First-principles data

Within optB88-vdW//r2SCAN+rVV10, (2,4-dimethylpentadienyl)(ethylcyclopentadienyl)ruthenium adsorbed on a full inhibitor layer of butanethiol (bound by BuSH → C4H9S* + ½ H2; 5.6 per nm²) on bare TiN(100) (1.78 nm² cell) (remark: not checked against measurements; the reference layer relaxed to a lower form) is found to have an E_ads of the molecule (negative = bound) of -0.62 eV. Within RPBE//r2SCAN+rVV10, tris(cyclopentadienyl)lanthanum adsorbed on bare W(110) (1.13 nm² cell) (remark: not checked against measurements; crowded by its periodic images; the adsorbed molecule has a nearly broken bond) is found to have an E_ads of the molecule (negative = bound) of -0.53 eV. Tricarbonyl(2,3-dimethylbutadiene)ruthenium adsorbed on non-crystalline Al2O3 with 7.2 surface OH groups per square nanometer (A = 1.11 nm² per cell) was studied in r2SCAN+rVV10 (remark: not checked against measurements; one patch of a glass that a learned potential made; the slab has a lower form), where its E_ads of the molecule (negative = bound) equals -0.98 eV. Within optB88-vdW//r2SCAN+rVV10, dichlorobis(cyclopentadienyl)hafnium adsorbed on a full inhibitor layer of acetylacetone (enol) (bound by Hacac → C5H7O2* + ½ H2; 2.7 per nm²) on clean Cu(111) surface (A = 1.48 nm² per cell) (remark: not checked against measurements; the inhibitors move aside, over an unknown barrier) is found to have an E_ads of the molecule (negative = bound) of -1.03 eV. Within optB88-vdW//r2SCAN+rVV10, RuO4 adsorbed on a full inhibitor layer of 2,2,6,6-tetramethyl-3,5-heptanedione (enol) (bound by Hthd + NH2* → C11H19O2* + NH3; 1.7 per nm²) on amorphous Si3N4, surface groups: 4.3 NH2/nm² + 4.3 NH/nm² (A = 1.16 nm² per cell) (remark: not checked against measurements; its electronic state is in doubt; one patch of a glass that a learned potential made; the slab has a lower form) is found to have an E_ads of the molecule (negative = bound) of -0.66 eV. Within optB88-vdW//r2SCAN+rVV10, MoO2Cl2 adsorbed on a full inhibitor layer of 1,2,4-triazole (bound by triazole → C2H3N3*; 2.6 per nm²), less one molecule per cell, on clean Mo(110) surface (A = 1.54 nm² per cell) (remark: not checked against measurements) is found to have an E_ads of the molecule (negative = bound) of -4.61 eV. Tetrakis(dimethylamido)hafnium adsorbed on a full inhibitor layer of ethanethiol (bound by EtSH + OH* → C2H5S* + H2O; 3.3 per nm²), less one molecule per cell, on non-crystalline HfO2 with 6.7 surface OH groups per square nanometer (A = 1.19 nm² per cell) was studied in ωB97M-V//r2SCAN+rVV10 (remark: not checked against measurements; one patch of a glass that a learned potential made), where its E_ads of the molecule (negative = bound) equals -1.34 eV. Tetrakis(dimethylamido)hafnium adsorbed on a full inhibitor layer of acetic acid (bound by AcOH + OH* → C2H3O2* + H2O; 4.1 per nm²), less one molecule per cell, on amorphous MoO3 with 4.1 OH/nm² (model of the native oxide on Mo) (A = 1.46 nm² per cell) was studied in rev-vdW-DF2//r2SCAN+rVV10 (remark: not checked against measurements; a structure isn't fully relaxed; its electronic state is in doubt; one patch of a glass that a learned potential made; the reference layer relaxed to a lower form), where its E_ads of the molecule (negative = bound) equals -1.33 eV. Tricarbonyl(trimethylenemethane)ruthenium adsorbed on Ru(0001)-(2×2)-O (0.25 ML, hcp sites) (A = 1.01 nm² per cell) was studied in RPBE//r2SCAN+rVV10 (remark: not checked against measurements), where its E_ads of the molecule (negative = bound) equals -0.12 eV. Within rev-vdW-DF2//r2SCAN+rVV10, RuO4 adsorbed on a full inhibitor layer of butanoic acid (bound by nPrCOOH + OH* → C4H7O2* + H2O; 3.4 per nm²), less one molecule per cell, on non-crystalline SiO2 with 4.1 surface OH groups per square nanometer (A = 1.45 nm² per cell) (remark: not checked against measurements; one patch of a glass that a learned potential made; the slab has a lower form) is found to have an E_ads of the molecule (negative = bound) of -0.38 eV. Within r2SCAN+rVV10, MoF6 adsorbed on Cu2O(100) with 5.6 bridging OH per nm² (a model of copper's native oxide) (1.43 nm² cell) (remark: not checked against measurements; a structure isn't fully relaxed; an electron probably moves on adsorption; the adsorbed molecule is an ion) is found to have an E_ads of the molecule (negative = bound) of -1.92 eV. AsH3 adsorbed on Si0.5Ge0.5(100)-(2×1):H (1 H per dimer atom) (A = 1.22 nm² per cell) was studied in optB88-vdW//r2SCAN+rVV10 (remark: not checked against measurements; one random arrangement of the alloy), where its E_ads of the molecule (negative = bound) equals -0.28 eV. Tetrakis(tert-butoxo)hafnium adsorbed on hydroxylated monoclinic ZrO2(-111), with 4.5 bridging OH per nm² (1.33 nm² cell) was studied in optB88-vdW//r2SCAN+rVV10 (remark: not checked against measurements; includes a rearrangement of the surface), where its E_ads of the molecule (negative = bound) equals -2.65 eV. Bis(cyclopentadienyl)dimethylhafnium adsorbed on Si(100) (2×1) reconstructed surface with every dimer atom capped by one H (A = 1.18 nm² per cell) was studied in ωB97M-V//r2SCAN+rVV10 (remark: not checked against measurements), where its E_ads of the molecule (negative = bound) equals -0.68 eV. MoCl5 adsorbed on a full inhibitor layer of butanethiol (bound by BuSH → C4H9S* + H*; 5.1 per nm²) on clean C54-TiSi2(001) (A = 1.57 nm² per cell) was studied in rev-vdW-DF2//r2SCAN+rVV10 (remark: not checked against measurements; the adsorbed precursor is ionized, so this holds only at about one per cell; the slab has a lower form), where its E_ads of the molecule (negative = bound) equals -1.28 eV. Tetrakis(dimethylamido)hafnium adsorbed on a-Si2N2O (NH2: 1.7 nm⁻², OH: 3.4 nm⁻², NH: 3.4 nm⁻²) (A = 1.18 nm² per cell) was studied in r2SCAN+rVV10 (remark: not checked against measurements; crowded by its periodic images; one patch of a glass that a learned potential made; the adsorbed molecule has a nearly broken bond; the slab has a lower form), where its E_ads of the molecule (negative = bound) equals -1.54 eV. Bis(ethylcyclopentadienyl)ruthenium adsorbed on a full inhibitor layer of (dimethylamino)trimethylsilane (bound by SiMe3(NMe2) + H* → SiC3H9* + C2H7N; 2.5 per nm²) on disordered RuO2 on Ru(0001) with an OH density of 3.8 nm⁻² (ruthenium native-oxide model) (A = 1.57 nm² per cell) was studied in optB88-vdW//r2SCAN+rVV10 (remark: not checked against measurements; its electronic state is in doubt; one patch of a glass that a learned potential made), where its E_ads of the molecule (negative = bound) equals -0.94 eV. HfCl4 adsorbed on bare WC(0001), ending in W (0.88 nm² cell) was studied in optB88-vdW//r2SCAN+rVV10 (remark: not checked against measurements; a lower, reacted state exists; the adsorbed molecule has a nearly broken bond), where its E_ads of the molecule (negative = bound) equals -2.35 eV. Tricarbonyl(trimethylenemethane)ruthenium adsorbed on OH-passivated 4H-SiC(0001) (one Si–OH bond per topmost Si) (A = 0.98 nm² per cell) was studied in ωB97M-V//r2SCAN+rVV10 (remark: not checked against measurements; on the hexagonally stacked one of this polytype's two terraces), where its E_ads of the molecule (negative = bound) equals -0.53 eV. Within HSE06-D3(BJ)//r2SCAN+rVV10, SiH2Cl2 adsorbed on Ge(100) (2×1) reconstructed surface with every dimer atom capped by one H (A = 1.28 nm² per cell) (remark: not checked against measurements) is found to have an E_ads of the molecule (negative = bound) of -0.44 eV. Bis(cyclopentadienyl)dimethylhafnium adsorbed on non-crystalline TiO2 with 4.1 surface OH groups per square nanometer (A = 1.46 nm² per cell) was studied in ωB97M-V//r2SCAN+rVV10 (remark: not checked against measurements; one patch of a glass that a learned potential made), where its E_ads of the molecule (negative = bound) equals -1.21 eV.